SrIn2 (P63/mmc) (+2% uniaxial strain along [1-100]) was studied in PBE, where its volume equals 30.9 Å³/atom. Within SCAN, NaLi2Sb (Fm-3m) is found to have a volume of 19.7 Å³/atom. MgZn2O3 (R3) was studied in SevenNet-0 (machine-learned potential), where its volume equals 12.3 Å³/atom. Ge$_2$SnN$_4$ (#11) was studied in MACE-MPA-0 (machine-learned potential), where its volume equals 14.1 Å³/atom.